Calculated properties

When an interstitial chlorine atom (Clᵢ) in 3C-SiC (defect charge of +1) is calculated with HSE06 (partly with r2SCAN force constants) + T-matrix (remark: not checked against measurements; the defect's scattering is probably a little low; a weak resonance can come from the cell's size; from a small supercell, whose images affect the defect strongly), the resonant frequency of phonon–defect scattering is 4.6 THz.